Computed values

Sr2NiAgP2 (space group P-6m2) by r2SCAN meta-GGA => real part ε1 of the complex permittivity for 633 nm light 7.6, ε″(633 nm) 6.0
triclinic CuF12V2 (space group P-1) by r2SCAN+U+rVV10 => volume per atom 12.0 Å³ per atom
monoclinic Ca2HfO6Zr (space group P21/c) by r2SCAN meta-GGA => elastic tensor component C11 275 GPa, elastic tensor component C12 121 GPa, elastic tensor component C13 90.2 GPa, elastic tensor component C22 317 GPa, elastic tensor component C23 91.2 GPa, elastic tensor component C33 305 GPa
monoclinic Ni4P4Ti3 (space group Pm) by r2SCAN meta-GGA => CIE L* 76, CIELAB a* 1, CIELAB b* (+ yellow, − blue) 1, C* (CIELAB color) 1
orthorhombic C3NbTa2 (space group Immm) by r2SCAN meta-GGA => plasma energy ħω_p 7.41 eV, rms Fermi velocity ⟨v_F²⟩^(1/2) 8.96 ×10⁵ m/s, electrical resistivity times electron MFP 8.18 ×10⁻¹⁶ Ω m², lowest free-carrier plasma energy 6.92 eV, largest principal value of ωp 8.05 eV, ρ0λ along the best axis 7.00 ×10⁻¹⁶ Ω m²
tetragonal GeHfO6Sr2 (space group P4/mmm) by HSE06 hybrid DFT => calculated band gap 3.97 eV
tetragonal Ni9Sc2Ti (space group P4/mmm) by r2SCAN meta-GGA => real part ε1 of the complex permittivity for 633 nm light 0.05, ε″(633 nm) 48
Sr2TeSe (space group R3m) by r2SCAN+rVV10 => average volume of strontium atoms by Bader partitioning 20.6 Å3, average volume of tellurium atoms by Bader partitioning 51.1 Å3, average volume of selenium atoms by Bader partitioning 43.2 Å3
tetragonal NbTa2W5 (space group I4/mmm) by r2SCAN meta-GGA => plasma energy ħω_p 6.95 eV, rms Fermi velocity ⟨v_F²⟩^(1/2) 8.68 ×10⁵ m/s, electrical resistivity times electron MFP 9.38 ×10⁻¹⁶ Ω m², lowest free-carrier plasma energy 6.30 eV, largest principal value of ωp 7.25 eV, ρ0λ along the best axis 8.67 ×10⁻¹⁶ Ω m²
orthorhombic Ca4P5Pd5 (space group Cmcm) by r2SCAN meta-GGA => average volume of calcium atoms by Bader partitioning 13.2 Å3, average volume of palladium atoms by Bader partitioning 20.7 Å3, average volume of phosphorus atoms by Bader partitioning 20.9 Å3
tetragonal BaMg2Sb2 (space group I4/mmm) by r2SCAN+rVV10 => elastic tensor component C11 85.1 GPa, elastic tensor component C12 12.6 GPa, elastic tensor component C13 21.0 GPa, elastic tensor component C33 64.4 GPa, elastic tensor component C44 11.1 GPa, elastic tensor component C66 21.8 GPa
RbScW2O8 (space group P-3m1) by r2SCAN meta-GGA => calculated band gap 4.60 eV
monoclinic BiCaSe4Y (space group P2/m) by r2SCAN+rVV10 => elastic tensor component C44 27.8 GPa, elastic tensor component C55 36.4 GPa, elastic tensor component C66 31.0 GPa, elastic tensor component C15 -15.9 GPa, elastic tensor component C25 8.7 GPa, elastic tensor component C35 -2.3 GPa
monoclinic B3WY (space group P21/m) by r2SCAN meta-GGA => occupation n_4d per Y atom 2.1, Y 4d-band center vs. EF (occupied states) -3.08 eV, occupation n_5d per W atom 4.8, W 5d-band center vs. EF (occupied states) -3.64 eV, occupation n_2p per B atom 2.5, B 2p-band center vs. EF (occupied states) -5.00 eV
monoclinic AgBi2Se4 (space group C2/m) by r2SCAN+rVV10 => ΔEf -0.28 eV/atom
orthorhombic Ga5Ni2Y (space group Immm) by r2SCAN meta-GGA => elastic tensor component C44 46.5 GPa, elastic tensor component C55 50.0 GPa, elastic tensor component C66 64.6 GPa